Calculated properties

r2SCAN shifted to the HSE06 gap predicts that IrMgNaH₄ in P2₁/m has a refractive index at long wavelengths of 2.35, an electronic permittivity of 5.53, a refractive index at 589 nm of 2.59, a birefringence at long wavelengths of 0.417, a birefringence at 589 nm of 0.654 and an onset of direct absorption at 1 per μm of 2.60 eV. r2SCAN predicts that ScMo6S8 in R-3 has a mean Bader charge (Sc) of 1.87 e, a mean Bader charge (Mo) of 0.98 e and a mean Bader charge (S) of -0.97 e. r2SCAN gives Cu2ZnGa in Fm-3m an elastic constant (C11) of 145 GPa, an elastic constant (C12) of 127 GPa and an elastic constant (C44) of 94.6 GPa. r2SCAN gives Pt₂IrNi₈ in P1̄ a plasma frequency of 4.65 eV, a rms Fermi velocity of 3.21 ×10⁵ m/s, a resistivity times mean free path of 9.32 ×10⁻¹⁶ Ω m², a lowest plasma frequency of 4.47 eV, a highest plasma frequency of 4.82 eV and a resistivity times mean free path along best axis of 8.34 ×10⁻¹⁶ Ω m². r2SCAN+SOC predicts that C₁₀H₂₀I₂Si₂ in P1̄ has a r2SCAN gap with the coupling of 2.66 eV. r2SCAN predicts that IrMnTi₂ in P4/mmm has a quadrupole coupling size (Mn) of 23.5 MHz and a highest NQR line (Mn) of 7.05 MHz. r2SCAN gives Pt₈Rh₂Cr in C2/m a states at Fermi level with spin-orbit coupling of 1.24 per eV per atom and a cohesive energy with spin-orbit coupling of 5.15 eV/atom. r2SCAN gives Pt₂CaLiSi₂ in P3̄m1 a states at the Fermi level per eV per atom of its element (Ca 3d) of 0.28, a states at the Fermi level per eV per atom of its element (Pt 5d) of 0.25 and a states at the Fermi level per eV per atom of its element (Si 3p) of 0.49.